Simulation summary

| formula | space group | case | experiment | method | result |
|---|---|---|---|---|---|
| CdGaSbS | Pmn21 | - | - | DD-r2SCANH with spin-orbit coupling | E_g^dir − E_g (DD-r2SCANH) 0.00 eV |
| PbNiF6 (lead nickel fluoride) | R-3, rhombohedral | (0001) facet | - | r2SCAN+U | specific surface energy 0.51 J/m^2 |
| HgCd2S3 (mercury cadmium sulfide) | Cc, monoclinic | - | - | PBEsol, with HSE06's band energies | hole momentum relaxation time 18 fs; hole mobility along the highest-mobility axis (full matrix elements) 46 cm² V⁻¹ s⁻¹; absolute value of the Seebeck coefficient S at p = 10¹⁸ cm⁻³ (p-type, same model) 540 μV K⁻¹; density of states effective mass m*_d of holes from HSE06 bands 1.73 m0; electron weighted mobility μ_w (mobility × DOS mass^(3/2)) 33 cm² V⁻¹ s⁻¹; hole weighted mobility μ_w (mobility × DOS mass^(3/2)) 95 cm² V⁻¹ s⁻¹ |
| Ba5Ag6 intermetallic | Cmmm, orthorhombic | - | - | DFT-r2SCAN | incompressibility 24 GPa |
| ZnInAlS4 (zinc indium aluminum sulfide) | I-4, tetragonal | - | - | DFT-HSE06 | computed lowest direct bandgap 3.30 eV; D_calc 3.46 g cm⁻³; E_compound − E_competing phases 1 meV atom⁻¹ |
| zirconium(IV) sulfide | P-3m1, trigonal | - | refractive index 3.14 (in the basal plane) | HSE06+D3, of the electrons alone, at long wavelengths | refractive index anisotropy (Δn) 0.666; index of refraction (n) 2.833 |
| barium metatantalate(010) | Pbam, orthorhombic | - | - | DFT-r2SCAN | specific surface energy 0.90 J/m^2 |
| CuPt-ordered GaAlAs2 | R3m | - | - | fully quasi-harmonic phonons in HSE06 (with r2SCAN's k-mesh correction) | HSE06 fully quasi-harmonic mean linear CTE at 300 K 5.2 10⁻⁶/K |
| Mg2Pd3Au intermetallic | Cmmm, orthorhombic | (131) facet | - | DFT-r2SCAN | specific surface energy 1.28 J/m^2 |
| Sn2WO5 | P21/c | - | - | DFT-HSE06 | computed bandgap 2.86 eV |
| Ag2HgGeS4 | I-42m, tetragonal | - | Ag2HgGeS4 (orthorhombic): density 5.629 g/cm³ (X-ray density) | r2SCAN+rVV10 | D_calc 5.63 g cm⁻³; E_compound − E_competing phases 11 meV atom⁻¹; atomization energy per atom 3.21 eV/atom |
| Ba6ZrO8 (barium zirconium oxide) | Fm-3m, cubic | - | - | MPB, on r2SCAN with the gap of HSE06 | lower wavelength bound of a waveguide's anomalous-dispersion regime 695 nm |